{"compound": "Ta2Al3Co3", "space_group": "C222", "method": "PBEsol+SOC", "remark": "doubtful: it includes the strain energy of another functional's geometry", "energy of mixing from TaAl3 and TaCo3 in the I4/mmm structure [meV/atom]": 101.9}